We ran r2SCAN on interstitial rhenium diffusion in AlTi$_2$C (P6$_3$/mmc) and found that its Bader charge of Re (at the transition state) is -3.58 e, its magnetic moment of Re (at the transition state) is 0 μB, its relaxation volume (at the transition state) is 13.3 Å³, its shortest Re-Al distance (at the transition state) is 2.38 Å and its shortest Re-Ti distance (at the transition state) is 2.54 Å.
When the Re$_{Al}$ defect in AlRu (Pm$\bar{3}$m) is calculated with r2SCAN, the Bader charge of Re is 0.28 e, the magnetic moment of Re is 0 μB, the shortest Re-Ru distance is 2.58 Å and the shortest Re-Al distance is 3.01 Å.
We ran r2SCAN on Re migration by the interstitial mechanism in MoN (Pnma) (axes b < c < a) and found that its Bader charge of Re (in the lowest state) is 0.79 e, its magnetic moment of Re (in the lowest state) is 0 μB, its relaxation volume (in the lowest state) is 23.2 Å³, its shortest Re-N distance (in the lowest state) is 1.90 Å and its shortest Re-Mo distance (in the lowest state) is 2.47 Å.
When the Re$_{i}$ defect in TiSi$_2$ (Cmcm) is calculated with r2SCAN, the Bader charge of Re is -2.74 e, the magnetic moment of Re is 0 μB, the relaxation volume is 30.5 Å³, the shortest Re-Si distance is 2.25 Å and the shortest Re-Ti distance is 2.72 Å.
When interstitial rhenium diffusion in TaTiN$_2$ (I4$_1$/amd) (an ordered alloy) is calculated with r2SCAN, the Bader charge of Re (in the lowest state) is 0.00 e, the magnetic moment of Re (in the lowest state) is 0 μB, the relaxation volume (in the lowest state) is 24.7 Å³, the shortest Re-N distance (in the lowest state) is 2.01 Å, the shortest Re-Ti distance (in the lowest state) is 2.24 Å and the shortest Re-Ta distance (in the lowest state) is 2.54 Å.
When interstitial rhenium diffusion in HfC (Fm$\bar{3}$m) is calculated with r2SCAN, the Bader charge of Re (at the transition state) is 0.59 e, the magnetic moment of Re (at the transition state) is 0 μB, the relaxation volume (at the transition state) is 27.0 Å³, the shortest Re-C distance (at the transition state) is 1.92 Å and the shortest Re-Hf distance (at the transition state) is 2.23 Å.
We ran r2SCAN on interstitial rhenium diffusion in VN (P$\bar{6}$m2) and found that its Bader charge of Re (in the lowest state) is 1.33 e, its magnetic moment of Re (in the lowest state) is 0 μB, its relaxation volume (in the lowest state) is 21.8 Å³ and its shortest Re-N distance (in the lowest state) is 2.04 Å.